DFT results

In5GaAl4Sb10 in Pm; GGA-PBEsol; formation enthalpy -0.07 eV/atom
MnCo3 in Pmmm; GGA-PBE; formation enthalpy 0.09 eV/atom
Cd3SSeTe in P3m1; PET-OMat-S (machine-learned potential); formation enthalpy -0.55 eV/atom
ordered Si0.5Ge0.5 in C2/c; DFT-LDA (remark: doubtful: it includes the strain energy of another functional's geometry); formation enthalpy 0.01 eV/atom
Cu4OS in P-43m; DFT-LDA (remark: doubtful: it includes the strain energy of another functional's geometry); formation enthalpy -0.30 eV/atom
CaNi2Si2 in I4/mmm; MACE-MPA-0 (machine-learned potential); formation enthalpy -0.64 eV/atom
Pb4SSe2Te in Pmmm; GGA-PBEsol; formation enthalpy -0.48 eV/atom
Ta2WMoN4 in Cm; BLYP (remark: doubtful: it includes the strain energy of another functional's geometry); formation enthalpy -0.61 eV/atom
lead dibromide (PbBr2) in R-3m, nanosheet, 1 layer; PET-MAD-S 1.6 (machine-learned potential) (remark: doubtful: it includes the strain energy of another functional's geometry); formation enthalpy -1.16 eV/atom
Zn4Hg5S3Te6 in P1; rSCAN (remark: doubtful: it includes the strain energy of another functional's geometry); formation enthalpy -0.36 eV/atom
ordered In0.25Ga0.75As in P3m1; r2SCAN meta-GGA; formation enthalpy -0.40 eV/atom
AlIn2NP2 in Pm; r2SCAN meta-GGA; formation enthalpy -0.36 eV/atom
niningerite (magnesium monosulfide); r2SCAN meta-GGA (remark: doubtful: it includes the strain energy of another functional's geometry); formation enthalpy -1.68 eV/atom; vs measured: formation enthalpy = -346 kJ/mol (298.15 K)
Li12Cl9IBr2 in C2/m; MACE-MPA-0 (machine-learned potential); formation enthalpy -1.80 eV/atom
CdTiBrCl5, sheet; AM05; formation enthalpy -1.36 eV/atom
Zr2Br3Cl5 in P1; PBE+D3(BJ); formation enthalpy -1.81 eV/atom